Calculated properties

r²SCAN predicts that orthorhombic zinc metasilicate [Ibam] (+1.5% uniaxial deformation along [100]) has a directional harmonic mean hole mass ⟨1/m<sub>h</sub>*⟩⁻¹ of 1.635 mₑ, a strain energy per atom of 0.432 meV atom⁻¹ and an applied uniaxial stress (σ > 0 for tension) of 0.679 GPa.

LDA gives trigonal Mo<sub>2</sub>SeTe<sub>3</sub> [P3m1] a directional harmonic mean hole mass ⟨1/m<sub>h</sub>*⟩⁻¹ of 1.762 mₑ.

GLLB-SC gives zinc blende aluminum nitride (ε<sub>biax</sub> = +2% in the (111) plane, all other strains zero) a directional harmonic mean hole mass ⟨1/m<sub>h</sub>*⟩⁻¹ of 0.716 mₑ.

GGA-PBE predicts that rhombohedral MnZrO<sub>3</sub> [R-3] (keeping the MnTiO<sub>3</sub> lattice) has a directional harmonic mean hole mass ⟨1/m<sub>h</sub>*⟩⁻¹ of 2.402 mₑ and a highest spin magnetic moment among all atomic sites of 4.282 μ_B.

GGA-PBE gives ScInSiGeO7 [P1] a directional harmonic mean hole mass ⟨1/m<sub>h</sub>*⟩⁻¹ of 2.159 mₑ.

r2SCAN+rVV10 gives hexagonal SnZnTe<sub>2</sub> [P-6m2] a directional harmonic mean hole mass ⟨1/m<sub>h</sub>*⟩⁻¹ of 0.628 mₑ.

GLLB-SC gives Sr2Cl2BrI [R3m] (+3.6% biaxial strain in the (0001) plane) a directional harmonic mean hole mass ⟨1/m<sub>h</sub>*⟩⁻¹ of 1.948 mₑ.

LAK predicts that triclinic BiSbAs<sub>2</sub>O<sub>10</sub> [P-1] has a directional harmonic mean hole mass ⟨1/m<sub>h</sub>*⟩⁻¹ of 2.556 mₑ.

r²SCAN predicts that trigonal Cd<sub>3</sub>Zn<sub>3</sub>S<sub>5</sub>Se [P3m1] has a directional harmonic mean hole mass ⟨1/m<sub>h</sub>*⟩⁻¹ of 0.374 mₑ.

GGA-PBE gives SrMgGe [F-43m] (remark: doubtful) a directional harmonic mean hole mass ⟨1/m<sub>h</sub>*⟩⁻¹ of 1.919 mₑ.

rev-vdW-DF2 gives monoclinic YIn<sub>3</sub>Al<sub>2</sub>N<sub>6</sub> [Cm] a directional harmonic mean hole mass ⟨1/m<sub>h</sub>*⟩⁻¹ of 1.141 mₑ.

GGA-PBE gives theta-alumina ((001) in-plane biaxial strain of +4.5%) (remark: doubtful) a directional harmonic mean hole mass ⟨1/m<sub>h</sub>*⟩⁻¹ of 1.354 mₑ and a strain energy per atom of 45.49 meV atom⁻¹.